DFT results

Compound & Space group & System & Method & Computed HOMO-LUMO gap [eV] \\
\hline
TiPtSi & Pnma & neutral Si-on-Pt antisite, 24-atom cell & r²SCAN+SOC & 0.000 \\